DFT results

When the monoclinic P21/c phase of HfO₂ with 6.25% of its cations replaced by Al, one adjacent cation plane after another along the c axis of the polar phase, and 1.56% of its O atoms removed for charge neutrality (stress-free, Hf30Al2O63 cell) is calculated with r2SCAN (remark: not checked against measurements), the tr(ε_∞)/3 is 4.44.